First-principles data

Q: What does harmonic transition-state theory on rev-vdW-DF2 give for the reaction SiClOCH(CH2N(CH3)2)(CH3)* → dmap* + SiCl* on Ni-terminated δ-Ni2Si(100) (axes b < a < c) (dmap: 1-dimethylamino-2-propoxide) (remark: this method missed its lab check on barriers; the barrier may be far too high, as the path may not begin at the reactant's lowest pose)?
A: The log10(k1/s⁻¹), forward step, T = 200 °C is 0.9, the log10(k1/s⁻¹), forward step, T = 300 °C is 2.9, the log10(k1/s⁻¹), forward step, T = 400 °C is 4.3 and the log10 of the reverse rate constant in s⁻¹ at 300 °C, per site at unit coverages is 6.6.

Task: estimate the harmonic transition-state theory on r2SCAN+rVV10//rev-vdW-DF2 result for CH3CH(a) → CH3C(a) + H(a) on the Cu(111) facet (remark: the same calculation in rev-vdW-DF2 missed its lab check on barriers).
Answer: log10(k1/s⁻¹), forward step, T = 200 °C 6.1, log10(k1/s⁻¹), forward step, T = 300 °C 7.3, log10(k1/s⁻¹), forward step, T = 400 °C 8.1 and log10 of the reverse rate constant in s⁻¹ at 300 °C, per site at unit coverages 7.5